Computed values

## CrP4 in C2/c
r²SCAN results
resistivity times mean free path along worst axis: 168 ×10⁻¹⁶ Ω m²
spin polarisation of current: -31 %

## Ag3MgF6 in P2_1/c
r²SCAN results
energy above hull: 28 meV/atom
cohesive energy: 3.55 eV/atom
density: 5.75 g/cm³

## La8As3Te4Se in R-3m
r²SCAN+rVV10 results
formation energy: -1.95 eV/atom

## AgSc5S8 in F-43m
r²SCAN results
computed band gap: 1.70 eV

## Zr2Zn2Ga in Cmmm
r²SCAN results
volume: 17.6 Å³/atom

## Rb2BaPaSe4 in P2/m
r²SCAN+rVV10 results
volume: 34.6 Å³/atom

## Ti5Zn2Sn in I4/mmm
r²SCAN results
interband ε2 (3 eV): 14
interband ε2 (5 eV): 7.6

## NaPtNpO6 in P-31c
r²SCAN + spin-orbit coupling results
valence spin splitting: 0.00 meV
valence spin splitting coefficient α: 0.00 eV Å
conduction spin splitting: 0.00 meV
conduction spin splitting coefficient α: 0.00 eV Å

## C4H6ClLiN2 in Pca2_1
r²SCAN+rVV10 results
elastic constant (C11): 10.5 GPa
elastic constant (C12): 9.6 GPa
elastic constant (C13): 3.0 GPa
elastic constant (C22): 27.3 GPa
elastic constant (C23): 3.7 GPa
elastic constant (C33): 15.3 GPa

## ordered Ta0.8Nb0.2Ir in P4/mmm
r²SCAN results
absorption of a small sphere in water (400 to 700 nm): 8.1 μm²/μm³
absorption of a small sphere in water (700 to 1350 nm): 8.4 μm²/μm³

## IrAu2Zn3 in Cmmm
r²SCAN results
unscreened plasma energy of free electrons: 6.04 eV
least unscreened plasma energy over polarisations: 5.51 eV
lowest plasmon: 12.97 eV
plasmonic quality −ε1/ε2 at 633 nm: 0.65
sunlight absorbed by an opaque piece: 32 %
daylight through a 10 nm film: 31 %

## HfRh6Al5 in Cmmm
r²SCAN results
remark: metallic, and in good metals electrons carry most of the heat
bulk over shear modulus: 2.66
longitudinal sound speed: 5.82 km/s
transverse sound speed: 2.91 km/s
mean sound speed: 3.26 km/s
Debye temperature: 404 K
minimum lattice thermal conductivity: 1.1 W/(m K)

## CaYCu4 in Immm
r²SCAN results
field gradient Vzz (Ca): -1.45 ×10²¹ V/m²
field gradient's asymmetry (Ca): 0.95
quadrupole coupling size (Ca): 1.43 MHz
highest NQR line (Ca): 0.277 MHz
field gradient Vzz (Y): 3.03 ×10²¹ V/m²
field gradient's asymmetry (Y): 0.73

## Rh2PtZn in I-4m2
r²SCAN results
states at the Fermi level per eV per atom of its element (Rh 4d): 1.16
states at the Fermi level per eV per atom of its element (Pt 5d): 0.59
states at the Fermi level per eV per atom of its element (Zn 3d): 0.011

## Sr2MnHfO6 in Fm-3m
r²SCAN+U results
electron density of states mass: 2.8 m_e
effective density of conduction states at 300 K: 1.2e+20 per cm³
distance to the next conduction band of its spin: 0.00 eV
hole mass: 1.9 m_e
hole density of states mass: 4.0 m_e
effective density of valence states at 300 K: 2e+20 per cm³

## CaPtBi in F-43m
r²SCAN+rVV10 results
mean Bader basin volume (Ca): 13.5 Å³
mean Bader basin volume (Pt): 29.7 Å³
mean Bader basin volume (Bi): 32.6 Å³

## WNiPt6 in I4/mmm
r²SCAN results
mean Bader charge (W): 1.43 e
mean Bader charge (Ni): 0.21 e
mean Bader charge (Pt): -0.27 e

## BaIn2Sn4 in Cmmm
r²SCAN results
mean Bader charge (Ba): 1.32 e
mean Bader charge (In): -0.08 e
mean Bader charge (Sn): -0.29 e

## Hf2Ni3Zn in P4mm
r²SCAN results
computed band gap with spin-orbit coupling: 0.00 eV

## MgGa2Te2Se2 in P1
r²SCAN+rVV10 shifted to the HSE06 gap results
refractive index at long wavelengths: 2.64
electronic permittivity: 6.98
refractive index at 589 nm: 2.92
birefringence at long wavelengths: 0.066
birefringence at 589 nm: 0.131
onset of direct absorption at 1 per μm: 2.60 eV

## MgV6O5F19 in P1
HSE results
computed least direct gap: 2.76 eV

## BaTa12S16 in Cm
r²SCAN results
computed band gap: 0.00 eV

## BiIn4SnS8 in R3m
r²SCAN+rVV10 results
absorption of a small sphere in water (400 to 700 nm): 5.2 μm²/μm³
absorption of a small sphere in water (700 to 1350 nm): 2.4 μm²/μm³

## Mg6Rh5Zn in Immm
r²SCAN results
formation energy: -0.47 eV/atom